1. slab model of the tetragonal Hf₀.₅Zr₀.₅O₂ (101) surface (P42/nmc, free-standing, 6 cation layers), Miller indices w.r.t. a = 3.6, b = 3.6, c = 5.2 Å, alternating Hf/Zr planes, clean, 1 V_O and 1 Zn_Hf per 45 Å², subsurface dopants (cation layer 2): PBEsol on r2SCAN+rVV10 geometries (remark: the same calculation in r2SCAN+rVV10 missed its lab check; the doped film is only metastable; the doped film is only metastable with the dopants in the middle; includes a rearrangement of a face with the dopants in the middle) segregation energy from the film's middle (negative if favorable) -0.952 eV per Zn